Simulation summary

We ran DFT (r2SCAN) on Rb₃Ac₂AuS₄ (space group P2/m) and found that its density is 4.96 g/cc, its energy above the lowest-energy combination of other phases is 19 meV/atom and its cohesive energy is 4.24 eV per atom.

When LaPdSe (space group P4/nmm) is calculated with DFT (r2SCAN), the density is 7.32 g/cc, the energy above the lowest-energy combination of other phases is 190 meV/atom, the cohesive energy is 5.00 eV per atom and the DOS at the Fermi level is 0.21 per eV per atom.

When ZrMnSi (space group Pnma) is calculated with DFT (r2SCAN), the density is 5.94 g/cc, the energy above the lowest-energy combination of other phases is -78 meV/atom, the cohesive energy is 5.30 eV per atom and the DOS at the Fermi level is 0.24 per eV per atom.

When RbSiF5 (space group C2) is calculated with r2SCAN+rVV10, the density is 2.76 g/cc, the energy above the lowest-energy combination of other phases is 44 meV/atom and the cohesive energy is 4.84 eV per atom.

We ran DFT (r2SCAN) on Ta3In (space group P4/nmm) and found that its density is 14.13 g/cc, its cohesive energy is 6.48 eV per atom and its DOS at the Fermi level is 0.768 per eV per atom.

When ZnInSbO₅ (space group Cmc2₁) is calculated with DFT (r2SCAN), the density is 6.03 g/cc, the energy above the lowest-energy combination of other phases is 74 meV/atom and the cohesive energy is 4.20 eV per atom.

We ran DFT (r2SCAN) on NbTlB (space group Cmcm) and found that its density is 10.13 g/cc, its cohesive energy is 5.13 eV per atom and its DOS at the Fermi level is 0.428 per eV per atom.

When Cd₂TeI₂ (space group I-4m2) is calculated with r2SCAN+rVV10, the density is 5.21 g/cc, the energy above the lowest-energy combination of other phases is 25 meV/atom and the cohesive energy is 2.22 eV per atom.